{"formula": "CaB5O8(OH)·H2O", "sg": "P21/c, no. 14", "xc": "r2SCAN+rVV10", "second-order elastic constant C44 [GPa]": 10.8, "second-order elastic constant C55 [GPa]": 69.8, "second-order elastic constant C66 [GPa]": 22.2, "second-order elastic constant C15 [GPa]": -2.5, "second-order elastic constant C25 [GPa]": 7.6, "second-order elastic constant C35 [GPa]": 3.1}
{"formula": "Cr3O8", "sg": "C2/m, no. 12", "xc": "r2SCAN+U+rVV10", "DOS effective mass m*_DOS (holes) [m₀]": 11, "effective DOS Nv (T = 300 K) [cm^-3]": 9.6e+20, "E(VB) − E(VB−1) in the spin channel of the valence-band maximum [eV]": 0.07}
{"formula": "Ti4FeSi", "sg": "P4/mcc, no. 124", "xc": "r²SCAN", "mean Bader effective charge QB of Ti [e]": 0.84, "mean Bader effective charge QB of Fe [e]": -1.65, "mean Bader effective charge QB of Si [e]": -1.70}
{"formula": "Cu2FeGeSe4", "sg": "I-42m, no. 121", "xc": "r²SCAN", "shear elastic modulus [GPa]": 27.8, "E-modulus [GPa]": 73.4, "Poisson ratio (ν)": 0.32, "calculated density [g cm⁻³]": 5.48, "bulk modulus under hydrostatic loading [GPa]": 68.1, "universal anisotropy index (5G_V/GR + KV/KR − 6)": 0.93, "experiment": "density = 5.47 g/cm³ (tetragonal, calculated from X-ray cell)"}